N_O-H complex near the amorphous Al₂O₃/bixbyite In₂O₃(001) interface, 7.2 Å past interface 1 into the bixbyite In₂O₃
functional: HSE06
remark: one site in one model; shallow levels aren't counted; the passivant doesn't stay bonded at the defect
stable charge with the Fermi level at the VBM of bixbyite In2O3: 4 e
stable charge with the Fermi level at the CBM of bixbyite In2O3: 0.00 e